Simulation summary

r2SCAN meta-GGA predicts that SrEuS₂ (space group P4/mmm) has a magnetic moment of 1.75 μB per atom.
PET-MAD-S 1.6 (machine-learned potential) gives GaCuSeTe (space group I2₁2₁2₁) (+2% biaxial strain parallel to (001)) an energy relative to the unstrained cell of 3.922 meV/atom and a mean in-plane stress, positive in tension of 1.285 GPa.
rev-vdW-DF2 gives PbGe₄SiN₈ (space group C2/m) a hole mass (harmonic mean over directions) of 0.843 m_e.
DFT (PBEsol) predicts that HfTiCN (space group Pm) (-0.8% axial strain in the [001] direction) has a density of states within about 0.4 eV of the Fermi level of 0.293 states/eV per atom, an energy relative to the unstrained cell of 1.157 meV/atom and a uniaxial stress, positive in tension of -4.058 GPa.
DFT (PBE) gives FeLu₂B₄ (space group Ibam) a largest spin moment on one atom of 1.470 μB.
DFT (PBE) predicts that rock-salt LaAs (space group Fm-3m) (at 1 GPa) (remark: without LO-TO splitting) has a highest zone-center phonon of 126 cm⁻¹.
DFT (PBEsol) gives FeNiB2 (space group Amm2) (+0.5% biaxial strain in the (001) plane) a magnetic moment of 0.23 μB per atom.
DFT (PBE) gives ordered In₀.₅GaAl₀.₅O₃ (space group Cm) (under +2.25% shear between [001] and [010]) an energy relative to the unstrained cell of 0.647 meV/atom and a shear stress of 0.785 GPa.
DFT (PBEsol) predicts that Ca₂AsCl (space group P3m1) has a formation energy of -1.65 eV per atom.
PBE+D3 gives Au₃KS₂ (space group C2/m) (-2.25% (001) biaxial strain, out-of-plane dimension fixed) (remark: doubtful) a hole mass (harmonic mean over directions) of 0.352 m_e.
DFT (PBEsol) predicts that ordered Hf₀.₂₅Zr₀.₇₅O₂ (space group P-4m2) (-3% biaxial strain parallel to (001)) has an electron effective mass of 0.89 electron masses.
PET-MAD-S 1.6 (machine-learned potential) gives MoSiC₂ (space group P3m1) (+2% biaxial strain parallel to (10-10)) (remark: without LO-TO splitting) a highest zone-center phonon of 762 cm⁻¹.